DFT results

ωB97M-V/SMD//B3LYP-D4 with 12 explicit outer waters gives the [Cu(C₂H₄NO₂)(OH)(H₂O)₂] species in an aqueous medium (square pyramidal, doublet, ligand bound by 1 amine N and 1 carboxyl O; ligand, in any protonation state: glycinate) a total intrinsic atomic orbital charge on the outer waters of -0.12 e.

CCSD(T)//PBE0-D3(BJ) gives the gas-phase reaction Al(NMe2)3 + NH3 → Al(NH2)(NMe2)2 + HNMe2 (remark: not checked against measurements) a reaction enthalpy at 298 K of -1.2 kJ/mol.

r2SCAN meta-GGA predicts that the 96 O atoms in a-InGaZnO₄ obtained at a quenching rate of 3 K ps⁻¹ (pristine structure from quench run 8) (remark: not checked against measurements; a learned potential made the glass) has a standard deviation over atoms of the initial-state O 1s shift of 0.33 eV, a lowest initial-state O 1s binding-energy shift (relative to their mean) of -0.75 eV and a highest initial-state O 1s binding-energy shift (relative to their mean) of 0.76 eV.

r²SCAN molecular dynamics predicts that the recoil ejection of H from the surface of H-Si(110) with one Si-H bond on each topmost Si atom (PKA: outermost H with 1 H–Si bond to the surface, E_PKA = 3.803 eV, direction: outward normal, cell: 1.25 nm², temperature: 0 K, one trajectory) has a greatest force pulling the H back of 2.75 eV/Å, a rise of the H at the greatest force of 0.62 Å, an angle of its flight from the normal (as the H comes clear) of 38 degrees, a kinetic energy of its lateral motion (as the H comes clear) of 0.13 eV, a kinetic energy of the slab (as the H comes clear) of 0.04 eV and a largest displacement in the slab (as the H comes clear) of 0.08 Å.

DFT (PBEsol) gives Te on Si's site next to a vacancy of Si in 4H-SiC [P63mc] (in the lowest form on its migration path) (remark: a rival form or path lies close; not checked against measurements) a relaxation volume (charge +1, Fermi level at the valence band top) of -1.2 Å³ and a relaxation volume (charge +1, Fermi level at the conduction band bottom) of -1.0 Å³.

r²SCAN+rVV10 + harmonic transition-state theory on rescaled r²SCAN geometries and vibrations gives migration of the nitrogen interstitial in cubic OsAl [Pm-3m] (p(NH₃) = p(H₂) = 1 bar, assuming a dilute solution and no compound formation) (remark: not checked against measurements) a log10 of the permeability in atoms/(m s) (100 °C) of -23.2, a log10 of the permeability in atoms/(m s) (400 °C) of -2.1 and a log10 of the permeability in atoms/(m s) (800 °C) of 8.0.

HSE06 on r²SCAN geometries gives an O atom (bonded to 1 In, 1 Ga and 2 Zn; 3.38 Å from the defect) at an O vacancy (charge 0; the missing O was bonded to 2 In and 1 Zn; nearest metals Zn at 1.7 Å, In at 1.9 Å, In at 2.1 Å, In at 3.3 Å and Zn at 3.5 Å) in amorphous mixed oxide of indium, gallium and zinc in the atomic proportions 2:1:3 (remark: such values missed their lab check; a learned potential made the glass; it may ionize in a larger cell) a quadrupole coupling C_Q of ¹⁷O of -1.62 MHz.

HSE06-D3(BJ)//r²SCAN+rVV10 predicts that the etch step CF4(g) → CF3 (on 1 O) + F (on 1 Ti) (CF4 breaking its C-F bond) on bare anatase TiO2(101) (1.16 nm² cell) (remark: not checked against measurements) has an activation barrier (from the adsorbed state) of 2.65 eV, a transition-state energy (relative to the separated reactants) of 2.43 eV, a reverse barrier of 3.63 eV and an overall barrier (largest rise from any state to a later one) of 2.65 eV.

transition-state theory on rev-vdW-DF2//r²SCAN+rVV10 gives the reaction Mo(NtBu)2(NMe2)2 → Mo(NtBu)2(NMe2)* + NMe2* (with further changes of bonds; Mo(NtBu)2(NMe2)2 = bis(tert-butylimido)bis(dimethylamido)molybdenum) on Cu₂O(100) with bridging OH at an areal density of 5.6/nm², standing in for copper's native oxide (1.43 nm² periodic slab, gas held at 10 Pa) (remark: this method missed its lab check on sticking probabilities; a lower path may exist; other bonds change too; the product can fall back, so it assumes a further step that takes 1 s; with estimated vibrations) a log10 of the net rate per site in s⁻¹, ignoring competing reactions (150 °C) of -7.4, a log10 of the net rate per site in s⁻¹, ignoring competing reactions (250 °C) of -7.2, a log10 of the net rate per site in s⁻¹, ignoring competing reactions (350 °C) of -7.3 and a log10 of the net rate per site in s⁻¹, ignoring competing reactions (450 °C) of -8.8.

transition-state theory on optB88-vdW//r²SCAN+rVV10 predicts that the reaction RuCp2 → C10H9Ru* + H* (by C-H scission; RuCp2 = bis(cyclopentadienyl)ruthenium) at a full inhibitor layer of butylphosphonic acid (bound by BuPO3H2 → PC4H10O3* + ½ H2; 5.4 per nm²), less one molecule per cell, on pristine Cu(111) (1.48 nm² periodic slab, gas held at 10 Pa) (remark: not checked against measurements; a higher saddle may lie on the way; an unconfirmed saddle; assumes that the H is carried off; the inhibitors move aside, over an unknown barrier; the reference layer relaxed to a lower form; with estimated vibrations) has a log10 of the net rate per site in s⁻¹, ignoring competing reactions (150 °C) of -39.3, a log10 of the net rate per site in s⁻¹, ignoring competing reactions (250 °C) of -31.7 and a log10 of the net rate per site in s⁻¹, ignoring competing reactions (350 °C) of -26.6.

PBEsol on r²SCAN geometries predicts that Ga on Mo's site at the stacking fault on (110) in MoSi2 [I4/mmm] (with a shift of 1/4[1-11]) (remark: not checked against measurements) has a segregation energy (on the site nearest the fault plane, negative if bound) of 0.124 eV and a segregation energy (on the lowest site near the fault, negative if bound) of -0.169 eV.

LAK + Boltzmann transport with a constant relaxation time gives hexagonal MgCo₆Ge₆ [P6/mmm] (r²SCAN geometry) (remark: the same calculation in r2SCAN missed its lab check on Hall coefficients for a constant mean free path; so anisotropic that a polycrystal's value can lie far from the mean) an ordinary weak-field Hall coefficient at 295 K (negative if electron-like) (field along a) of 2.20 ×10⁻¹⁰ m³/C, an ordinary weak-field Hall coefficient at 295 K (negative if electron-like) (field along c) of -10.1 ×10⁻¹⁰ m³/C and an ordinary weak-field Hall coefficient at 295 K (negative if electron-like) (averaged over directions) of -1.88 ×10⁻¹⁰ m³/C.

PBE0-D3(BJ)//ωB97X-D3(BJ) gives the gas-phase dissociative electron attachment e⁻ + borazine → H5B3N3 (SMILES [B]1NBNBN1) + H⁻ (remark: not checked against measurements) a thermochemical threshold energy at 0 K of 3.83 eV.

r2SCAN meta-GGA gives CsCl-type RuAl(110) with one adsorbed F atom per cell (101 Å² surface cell) a mean Al-F bond length between added atoms and the substrate of 1.77 Å and a mean Ru-F bond length between added atoms and the substrate of 2.41 Å.

r2SCAN meta-GGA gives intact Al–O bond near the amorphous Al₂O₃/amorphous InGaZnO₄ interface (0.1 Å into the amorphous InGaZnO4 from interface 1, total charge 0, reaction: Al-O + H2 → Al-H + H-O) (remark: one path at one site in one model; the bonds that change differ from those named; not checked against measurements) an energy of the initial state relative to the neutral site alone and H2 in the gas of 0.48 eV and an energy of the final state relative to the neutral site alone and H2 in the gas of 2.16 eV.

HSE06 hybrid DFT gives substitutional nitrogen on the oxygen site (N_O) in m-ZrO₂ (charge +2, spin 1/2, on the O site with 3 Zr at a mean 2.09 Å, about C1 symmetry, nucleus: N with 1 O at 1.38 Å and 2 Zr at 2.15 to 2.26 Å, part of the defect and with the most spin) a net p spin on the atom (in its PAW sphere) of 0.517 electrons.